DFT results

At the LAK on r2SCAN geometries level, a Ga atom (bonded to 4 O; 3.52 Å from the defect) at an O vacancy holding two H (charge +2; as one H on metal and a hydroxyl; the missing O was bonded to 3 Ga; nearest metals Ga at 1.9 Å, Ga at 1.9 Å, Ga at 3.1 Å, Ga at 3.8 Å and Ga at 3.9 Å) in amorphous indium-gallium oxide (1:5 In:Ga) (remark: such values missed their lab check; a learned potential made the glass; the sign means little, as η is near 1) shows a quadrupole coupling C_Q of ⁷¹Ga of -18.8 MHz. At the HSE06 on r2SCAN geometries level, a Ga atom (bonded to 5 O; 3.45 Å from the defect) at an O vacancy holding two H (charge 0; as two H on metals; the missing O was bonded to 1 In, 1 Ga and 1 Zn; nearest metals Ga at 1.7 Å, Zn at 2.1 Å, In at 2.3 Å, Ga at 3.3 Å and Ga at 3.7 Å) in amorphous 1:4:1 indium-gallium-zinc oxide (remark: such values missed their lab check; a learned potential made the glass) shows a quadrupole coupling C_Q of ⁷¹Ga of 8.6 MHz. According to HSE06 on r2SCAN geometries, a Ga atom (bonded to 4 O; 2.94 Å from the defect) at interstitial H (charge -1; as a hydroxyl; nearest metals Ga at 2.4 Å, Zn at 2.5 Å, Zn at 2.6 Å, Zn at 2.6 Å and Ga at 2.7 Å) in amorphous gallium-zinc oxide (2:1 Ga:Zn) (remark: such values missed their lab check; a learned potential made the glass; metals trap two of the electrons; includes a lasting rearrangement of the glass) has a quadrupole coupling C_Q of ⁷¹Ga of 15.7 MHz. At the DFT-r2SCAN level, a Ga atom (bonded to 4 O at 1.82 to 1.85 Å) in amorphous 2:3:1 indium-gallium-zinc oxide (defect-free, quenched sample 4) (remark: such values missed their lab check; a learned potential made the glass) shows a quadrupole coupling C_Q of ⁷¹Ga of -5.4 MHz and a field-gradient asymmetry η of 0.83. At the DFT-r2SCAN level, a Ga atom (bonded to 5 O at 1.86 to 2.01 Å) in Ga₂O₃ (amorphous) (defect-free, quenched sample 7) (remark: such values missed their lab check; a learned potential made the glass) shows a quadrupole coupling C_Q of ⁷¹Ga of -6.6 MHz and a field-gradient asymmetry η of 0.56. At the LAK on r2SCAN geometries level, a Ga atom (bonded to 4 O; 3.58 Å from the defect) at interstitial H (charge +1; as a hydroxyl; nearest metals Ga at 2.5 Å, In at 2.6 Å, Ga at 2.6 Å, Ga at 2.7 Å and In at 2.8 Å) in amorphous indium-gallium oxide (1:1 In:Ga) (remark: such values missed their lab check; a learned potential made the glass; includes a lasting rearrangement of the glass) shows a quadrupole coupling C_Q of ⁷¹Ga of 13.6 MHz. According to LAK on r2SCAN geometries, a Ga atom (bonded to 4 O; 3.26 Å from the defect) at interstitial H (charge -1; as H on metal; nearest metals Ga at 1.7 Å, Zn at 1.7 Å, Zn at 2.7 Å, Ga at 3.3 Å and Ga at 3.3 Å) in InGaZnO₄ (amorphous) (remark: such values missed their lab check; a learned potential made the glass; usually not the lowest form at this charge; includes a lasting rearrangement of the glass) has a quadrupole coupling C_Q of ⁷¹Ga of 10.1 MHz. According to DFT-r2SCAN, a Ga atom (bonded to 4 O; 3.79 Å from the defect) at interstitial H (charge -1; as H on metal; nearest metals Ga at 1.6 Å, Ga at 2.7 Å, Ga at 3.2 Å, Ga at 3.2 Å and Zn at 3.4 Å) in amorphous Ga-Zn oxide (Ga:Zn = 5:1) (remark: such values missed their lab check; a learned potential made the glass; usually not the lowest form at this charge; includes a lasting rearrangement of the glass) has a quadrupole coupling C_Q of ⁷¹Ga of -23.1 MHz and a field-gradient asymmetry η of 0.73. At the DFT-r2SCAN level, a Ga atom (with a share of the trapped electrons; neighbours O at 1.88, 1.94 and 1.95 Å; nearest metal In at 2.73 Å; 1.62 Å from the defect) at an O vacancy holding one H (charge -1; as H on metal; the missing O was bonded to 2 In and 1 Ga; nearest metals Ga at 1.6 Å, In at 1.9 Å, In at 2.4 Å, In at 3.1 Å and Ga at 3.1 Å) in amorphous In-Ga oxide (In:Ga = 2:1) (remark: such values missed their lab check; a learned potential made the glass; metals trap two of the electrons, and in HSE06 such forms are almost never as stable as charge +1) shows a quadrupole coupling C_Q of ⁷¹Ga of -22.4 MHz and a field-gradient asymmetry η of 0.18. At the DFT-r2SCAN level, a Ga atom (bonded to 4 O; 3.35 Å from the defect) at interstitial H (charge -1; as H on metal; nearest metals Ga at 1.6 Å, Zn at 2.3 Å, Zn at 2.4 Å, Ga at 2.7 Å and Zn at 3.1 Å) in amorphous 1:3:2 indium-gallium-zinc oxide (remark: such values missed their lab check; a learned potential made the glass; usually not the lowest form at this charge) shows a quadrupole coupling C_Q of ⁷¹Ga of -8.6 MHz and a field-gradient asymmetry η of 0.69. At the HSE06 on r2SCAN geometries level, a Ga atom (bonded to 5 O; to 4 O without the defect; 3.85 Å from the defect) at interstitial H (charge -1; as a hydroxyl; nearest metals Ga at 2.5 Å, In at 2.7 Å, Ga at 2.8 Å, Ga at 3.0 Å and In at 3.1 Å) in amorphous indium-gallium oxide (1:2 In:Ga) (remark: such values missed their lab check; a learned potential made the glass; metals trap two of the electrons, and in HSE06 such forms are almost never as stable as charge +1; the sign means little, as η is near 1) shows a quadrupole coupling C_Q of ⁷¹Ga of -14.9 MHz. According to LAK on r2SCAN geometries, a Ga atom (with a share of the trapped electrons; neighbours O at 1.85, 1.88 and 1.98 Å; nearest metal In at 2.88 Å; 1.82 Å from the defect) at an O vacancy (charge 0; the missing O was bonded to 1 In and 2 Ga; nearest metals In at 1.7 Å, Ga at 1.8 Å, Ga at 2.6 Å, Ga at 3.1 Å and In at 3.8 Å) in amorphous 3:2:1 indium-gallium-zinc oxide (remark: such values missed their lab check; a learned potential made the glass) has a quadrupole coupling C_Q of ⁷¹Ga of 24.6 MHz and a field-gradient asymmetry η of 0.81. At the HSE06 on r2SCAN geometries level, a Ga atom (neighbours O at 1.80, 1.85 and 1.87 Å; H at 1.57 Å; nearest metal Zn at 3.00 Å; 1.57 Å from the defect) at an O vacancy holding two H (charge 0; as two H on metals; the missing O was bonded to 2 Ga and 1 Zn; nearest metals Ga at 1.7 Å, Ga at 2.0 Å, Zn at 2.4 Å, Zn at 3.0 Å and Zn at 3.3 Å) in amorphous gallium-zinc oxide (1:1 Ga:Zn) (remark: such values missed their lab check; a learned potential made the glass) shows a quadrupole coupling C_Q of ⁷¹Ga of -9.2 MHz and a field-gradient asymmetry η of 0.49.